Simulation summary

Crystal; Space group; System; Method; E_vac − EF [eV]
(110)-oriented CoRuGeSi surface; P4mm, no. 99; 6.6 Å slab; PBEsol; 4.80